Simulation summary

When Cl occupying the oxygen site in amorphous 1:3:2 In-Ga-Zn oxide is calculated with HSE06 (relaxed in HSE06) (remark: a learned potential made the glass; not checked against measurements), the SD over sites of the energy of incorporation from ½Cl₂ into an existing oxygen vacancy (charge 0 before, +1 after, Fermi level at the conduction band edge) is 0.48 eV and the SD over sites of the energy of incorporation from ½Cl₂ into an existing oxygen vacancy (charge +2 before, +1 after, Fermi level at the conduction band edge) is 0.61 eV. We ran LAK on r2SCAN geometries on an O atom (bonded to 1 In, 1 Ga and 1 Zn at 1.82 to 2.13 Å) (the lower in coupling of 2 such) in reduced-density amorphous InGaZnO₄ (ρ = 4.75 g cm⁻³) (defect-free, melt-quenched sample 2) (remark: such values missed their lab check; a learned potential made the glass) and found that its nuclear quadrupole coupling constant C_Q of ¹⁷O is 4.87 MHz. When the gas-phase dissociation ZnEt2(NHMe2)⁻ (in loosely held pieces) → ZnEt(NHMe2) + C2H5⁻ is calculated with ωB97M-V//ωB97X-D3(BJ) (remark: not checked against measurements; the ion is at best metastable; a dipole-bound anion wouldn't show in this basis), the ΔE_diss(0 K) is 2.46 eV. When F at the asymmetric 52.2° grain boundary (3 -4 0)/(2 -11 10) (Σ75) in fcc Rh (lowest-energy configuration from the search, coverage 3.69 nm⁻²) is calculated with PBEsol (remark: not checked against measurements; the solute changed the boundary's structure), the average segregation energy per solute atom (reference: most stable site in bulk Rh, negative if bound) is -2.29 eV.